{"compound": "CaLa3In4", "space_group": "I4mm", "method": "PET-OMat-S (machine-learned potential)", "speed of sound (shear waves, polycrystal) [km/s]": 1.890, "elastic Debye temperature θD [K]": 200.8}
{"compound": "HgInGaTe₄", "space_group": "I-4, no. 82", "method": "WC", "speed of sound (shear waves, polycrystal) [km/s]": 1.593, "elastic Debye temperature θD [K]": 164.9}
{"compound": "Cd₄ZnHgSSe₅", "space_group": "P1, no. 1", "method": "PET-OMat-S+D3(BJ) (machine-learned potential)", "speed of sound (shear waves, polycrystal) [km/s]": 1.626, "elastic Debye temperature θD [K]": 181.5}
{"compound": "LaScBiAlO₆", "space_group": "R3, no. 146", "method": "DFT (PBE)", "speed of sound (shear waves, polycrystal) [km/s]": 2.849, "elastic Debye temperature θD [K]": 399.9}
{"compound": "Cs₇RbPb₂Cl₁₂", "space_group": "R32, no. 155", "method": "PET-MAD-S 1.6+D3(BJ) (machine-learned potential)", "speed of sound (shear waves, polycrystal) [km/s]": 1.528, "elastic Debye temperature θD [K]": 152.1}
{"compound": "CdHg2Zn2Te5", "space_group": "Imm2", "method": "MACE-MPA-0 (machine-learned potential)", "speed of sound (shear waves, polycrystal) [km/s]": 1.567, "elastic Debye temperature θD [K]": 161.4}
{"compound": "MnCoAlIn", "space_group": "Imma, no. 74", "method": "PET-OMat-S (machine-learned potential)", "speed of sound (shear waves, polycrystal) [km/s]": 2.521, "elastic Debye temperature θD [K]": 345.0}
{"compound": "ordered Sr₀.₂₅Ca₀.₇₅Pb₃", "space_group": "Im-3m, no. 229", "method": "PET-OMAD-S (machine-learned potential)", "speed of sound (shear waves, polycrystal) [km/s]": 1.248, "elastic Debye temperature θD [K]": 135.4}